First-principles data

c-BN, iron replacing boron (FeB), neutral, 5 unpaired electrons by PBEsol (partly with r²SCAN force constants) + T-matrix (remark: not checked against measurements; leaves out scattering by the defect's spin or reorientation) → resonant phonon-scattering frequency 7.0 THz
AlN, phosphorus replacing aluminum (PAl), neutral by r²SCAN + T-matrix (remark: not checked against measurements) → resonant phonon-scattering frequency 4.1 THz
cubic BAs (F-43m), P on B's site, neutral by r²SCAN + T-matrix (remark: not checked against measurements; rough, as its electronic state depends on the k-points) → resonant phonon-scattering frequency 2.2 THz
cubic C (Fd-3m), substitutional gadolinium dopant (GdC), charge -1 by PBEsol (partly with r²SCAN force constants) + T-matrix (remark: not checked against measurements; from a small supercell, whose images affect the defect strongly) → resonant phonon-scattering frequency 3.1 THz
bixbyite In2O3, interstitial iron atom (Fe_i), charge +2, 4 unpaired electrons by PBEsol (partly with r²SCAN force constants) + T-matrix (remark: not checked against measurements; the defect's scattering is probably a little low; a weak resonance can come from the cell's size; leaves out scattering by the defect's spin or reorientation; rough, as an atom is too loosely held to be harmonic) → resonant phonon-scattering frequency 1.1 THz
3C-SiC (F-43m), ruthenium replacing silicon (RuSi), neutral by PBEsol (partly with r²SCAN force constants) + T-matrix (remark: not checked against measurements; from a small supercell, whose images affect the defect strongly) → resonant phonon-scattering frequency 4.1 THz
zinc-blende InP (F-43m), Ge on In's site, charge +1 by PBEsol (partly with r²SCAN force constants) + T-matrix (remark: not checked against measurements; the defect's scattering is probably a little low; a weak resonance can come from the cell's size) → resonant phonon-scattering frequency 2.8 THz
Ge, substitutional palladium dopant (PdGe), neutral by r²SCAN + T-matrix (remark: not checked against measurements; the change in the bonds probably reaches beyond the atoms calculated; rough, as its electronic state depends on the k-points; rough, as an atom is too loosely held to be harmonic; rough, as its distortion may be an artifact of one k-point) → resonant phonon-scattering frequency 0.69 THz
B3 AlP, zinc replacing aluminum (ZnAl), charge -1 by PBEsol (partly with r²SCAN force constants) + T-matrix (remark: not checked against measurements; the defect's scattering is probably a little low; a weak resonance can come from the cell's size) → resonant phonon-scattering frequency 2.7 THz
MgO (Fm-3m), Co on Mg's site, neutral, 3 unpaired electrons by r²SCAN + T-matrix (remark: not checked against measurements; leaves out scattering by the defect's spin or reorientation) → resonant phonon-scattering frequency 5.8 THz
alpha-Al2O3 (R-3c), F on O's site, charge -1, F relaxed off the site, like an interstitial beside a vacancy by HSE06 (partly with r²SCAN force constants) + T-matrix (remark: not checked against measurements; the defect's scattering is probably a little low; a weak resonance can come from the cell's size) → resonant phonon-scattering frequency 2.9 THz
beta-Si3N4, calcium replacing silicon (CaSi), charge -2 by r²SCAN + T-matrix (remark: not checked against measurements; the defect's scattering is probably a little low; a weak resonance can come from the cell's size; this method makes the pure crystal's conductivity far too high) → resonant phonon-scattering frequency 2.7 THz
GaN, molybdenum replacing gallium (MoGa), charge +3 by r²SCAN + T-matrix (remark: not checked against measurements; the defect's scattering is probably a little low; a weak resonance can come from the cell's size) → resonant phonon-scattering frequency 7.7 THz
rhombohedral ZnInGaO4 (R3m), vacancy on O's site, ordered model, (1 Ga + 3 In)-coordinated O site, neutral by r²SCAN + T-matrix (remark: not checked against measurements; the real, disordered material conducts heat much less well; a lower structure may have been missed; this charge state may not be the stable one) → resonant phonon-scattering frequency 2.1 THz
Si, substitutional zirconium dopant (ZrSi), neutral, Zr relaxed off the site by r²SCAN + T-matrix (remark: not checked against measurements) → resonant phonon-scattering frequency 2.4 THz
GaAs, sodium replacing gallium (NaGa), charge -2 by HSE06 (partly with r²SCAN force constants) + T-matrix (remark: not checked against measurements; the defect's scattering is probably a little low; a weak resonance can come from the cell's size) → resonant phonon-scattering frequency 1.5 THz
ZnO, carbon replacing zinc (CZn), charge +2, C relaxed off the site by PBEsol (partly with r²SCAN force constants) + T-matrix (remark: not checked against measurements; the defect's scattering is probably a little low; a weak resonance can come from the cell's size; rough, as an atom is too loosely held to be harmonic) → resonant phonon-scattering frequency 1.3 THz
InN, interstitial hydrogen atom (H_i), charge +1 by r²SCAN + T-matrix (remark: not checked against measurements; the defect's scattering is probably a little low; a weak resonance can come from the cell's size; rough, as an atom is too loosely held to be harmonic) → resonant phonon-scattering frequency 2.2 THz
zincblende Ge0.5Si0.5, indium replacing germanium (InGe), ordered model, charge -1 by HSE06 (partly with r²SCAN force constants) + T-matrix (remark: not checked against measurements; the real, disordered material conducts heat much less well) → resonant phonon-scattering frequency 2.3 THz
AlAs, interstitial silicon atom (Si_i), charge +2 by r²SCAN + T-matrix (remark: not checked against measurements; the defect's scattering is probably a little low; a weak resonance can come from the cell's size) → resonant phonon-scattering frequency 1.6 THz
zincblende BP, interstitial nickel atom (Ni_i), neutral by PBEsol (partly with r²SCAN force constants) + T-matrix (remark: not checked against measurements) → resonant phonon-scattering frequency 3.0 THz